α-quartz SiO2 (space group P3221), vacancy of O next to a vacancy of Si, in its lowest form at each charge | HSE06 (remark: not checked against measurements) | (0/−) CTL above the VBM: 3.69 eV
clean GeO$_{2}$(110) (rutile), reaction Ge(HCOO)* + HCOOH(g) → Ge(HCOO)2* + H* (on O) at a top Ge atom (originally bonded to 5 O), cell area 1.43 nm² | HSE06-D3(BJ)//r²SCAN+rVV10 (remark: not checked against measurements; a state may be metastable; sensitive to the slab's thickness) | reaction energy ΔE for taking up the ligand: 0.10 eV
transition state of the gas-phase ligand exchange Sc(Me-amd)3 + BH3 → ScH(Me-amd)2 + BH2N(C(CH3)(NCH3))(CH3), singlet path, step 2 of 2; Me-amd: N,N'-dimethylacetamidinate | ωB97X-D3(BJ) | r_B–N (bond formed during the reaction): 1.42 Å | Mayer bond order of the new B–N bond made by the reaction: 1.27
Si-doped GaAlAs$_{2}$ (P-4m2, 6.25% of Ga sites substituted, 6.8×10²⁰ cm⁻³), long-range-ordered alloy, regularly spaced neutral dopants, constrained to the pristine r2SCAN cell, no SO coupling | LAK on r²SCAN geometries (remark: the same calculation in HSE06 missed its lab check) | computed E$_{g}$(doped) − E$_{g}$(undoped), taken between host-like band edges: -0.067 eV
bare 4H-SiC(11-20), etch step Cl2(g) → 2 Cl (each on 1 Si) (Cl2 breaking its Cl-Cl bond), 1.07 nm² cell | HSE06-D3(BJ)//r²SCAN+rVV10 (remark: not checked against measurements; the path was followed in a higher electronic state) | energy of reaction, separated reactants to product: -4.27 eV
bare Si0.5Ge0.5(100), with buckled dimers (p(2×2)), recoil ejection of Ge from the surface, kick along the outward normal to the Ge atom, which has 3 Ge-Ge and 1 Ge-Si bonds to the surface and lies 1.50 Å below the highest atom, 1.22 nm² cell at 0 K, one trajectory after a recoil of 9.73 eV | r²SCAN molecular dynamics | out-of-plane kinetic energy of the germanium atom at 10.19 fs: 8.91 eV | out-of-plane kinetic energy of the germanium atom at 21.73 fs: 7.25 eV | out-of-plane kinetic energy of the germanium atom at 34.34 fs: 5.98 eV | out-of-plane kinetic energy of the germanium atom at 45.49 fs: 5.34 eV | out-of-plane kinetic energy of the germanium atom at 59.56 fs: 4.63 eV | out-of-plane kinetic energy of the germanium atom at 74.88 fs: 3.71 eV
silicon vacancy near the interface of HfO$_{2}$/SiO$_{2}$ on the (110) surface of Si, 2.7 Å into the Si from interface 4, the lower (110) face of Si against SiO2, at a site bonded to 4 Si | r2SCAN (remark: one site in one model; a nearby site is lower; a lower state of another sort isn't counted; the same calculation in HSE06 missed its lab check) | effective electron correlation energy, U_eff, of the defect in charge state -1: 0.41 eV
HfO2 (space group Pca21), C on O's site next to interstitial H, charge +1, at a 3-fold site of O, C1 symmetry, local vibrational mode: the 3rd highest of 4, a bend or wag of H across its bond to C | RPBE at r²SCAN's lattice | harmonic wavenumber ν̃: 873 cm⁻¹
β-Ga$_{2}$O$_{3}$ (space group C2/m, monoclinic), Ti-Be pair (Ti$_{Ga}$–Be$_{Ga}$), charge +1, spin 1/2, on the Ga site with 4 O at a mean 1.84 Å and the Ga site with 6 O at a mean 2.00 Å, about Cs symmetry, nucleus: Ga with 6 O at 1.91 to 2.10 Å, 2.1 Å from the atom with the most spin, mean of 2 alike | HSE06 | nuclear quadrupole coupling constant (NQCC) of gallium-69: 20.7 MHz | electric field gradient asymmetry parameter: 0.18 | local spin population from Voronoi analysis: -0.006 electrons | s contribution to the site's PAW-sphere spin magnetisation: -0.003 electrons | N$_{p}$↑ − N$_{p}$↓ in the atom's PAW sphere: -0.006 electrons | integrated d spin density inside the atomic PAW sphere: -0.001 electrons
hydroxylated wurtzite ZnO(0001) (5.6 bridging OH nm⁻²), reaction O-H* + O-Zn(OH)* → (O)2Zn* + H2O (condensation; following O-H* + ZnMe2 → O-ZnMe* + CH4 and then O-ZnMe* + H2O → O-Zn(OH)* + CH4; the grafted Zn is bonded to one O and one OH of the surface), surface supercell of 1.08 nm² | ωB97M-V//r²SCAN+rVV10 (remark: not checked against measurements; the polar slab has an unscreened field) | overall reaction energy to separated products, best site found: 1.92 eV
pristine copper (111) substrate, surface Cu atom (bonded to 9 Cu, and to C of the adsorbate; 0.1 Å above the adsorbate-free surface's top heavy atom; one of 6 alike) beside the adsorbed product of the step W(CO)5* → W(CO)4* + CO* (earlier: W(CO)6 dissociates at its bond to CO), adsorbed at an areal density of 1.14/nm² | r²SCAN on r²SCAN+rVV10 geometries (remark: the product may have lower forms) | ground-state Bader charge of Cu: 0.11 e | Bader charge on core-ionised Cu, counting the hole's positive charge: 0.57 e | spread of the Cu 2p3/2 initial-state shifts across like atoms (highest minus lowest): 0.12 eV
P vacancy near the Al$_{2}$O$_{3}$/InP(001) (In-terminated) interface, 1.9 Å into the InP from interface 2, the lower cation-terminated (001) face of InP against Al2O3, at a site bonded to 4 In | r2SCAN (remark: one site in one model; a metastable level in HSE06; the defect moves or rebonds away from this site; includes a wider rearrangement of the stack; the same calculation in HSE06 missed its lab check) | trap energy E$_{T}$ − E$_{V}$ for the +3/+2 transition, with respect to the InP valence band: 0.83 eV | trap energy E$_{T}$ − E$_{V}$ for the +2/+1 transition, with respect to the InP valence band: 0.61 eV
wurtzite AlN (space group P63mc), Hf on Al's site next to Hf on Al's site, charge -1, spin 1/2, about Cs symmetry, nucleus: Al with 4 N at 1.86 to 1.90 Å, 3.14 Å from the atom with the most spin, mean of 2 alike | DD-PBE0 on HSE06 geometries | quadrupole coupling constant C$_{Q}$(²⁷Al): 1.23 MHz | local spin population from Voronoi analysis: 0.003 electrons
the reaction AlH(CH3)2Cl* + Cu* → AlH(CH3)Cl* + Cu(CH3)* on Al/Cu-terminated θ-CuAl2(101) | harmonic transition-state theory on rev-vdW-DF2 (remark: this method missed its lab check on barriers; the saddle is only one stage's, and another may be higher; the barrier may be far too high, as the path may not begin at the reactant's lowest pose; DFT didn't follow the whole path) | 300 °C reverse rate constant per site at unit coverages, log10(k/s⁻¹): 6.9
hexafluoroacetylacetone (enol) adsorbed on bare TiN(111), ending in Ti, coverage 1.08 per nm², reacted: split into C5HOF6 (on Ti) and OH (on Ti), 1 C-O bond opened | r²SCAN+rVV10 (remark: this method missed its lab check; the slab's magnetism is unchecked; the slab's magnetism is probably much exaggerated; other products may be lower) | ΔE$_{ads}$, reactive, from the gas phase (exothermic < 0): -8.85 eV
wurtzite GaN (space group P63mc), B on Ga's site next to interstitial Be, charge +2, Cs symmetry, local vibrational mode: the 6th highest of 13, mostly of atoms other than the defect's B and Be, in a phonon gap | r2SCAN (remark: its lab check passed, but had no case like this) | harmonic vibrational frequency shift on substituting ¹⁰B for the defect's ¹¹B: 0.6 cm⁻¹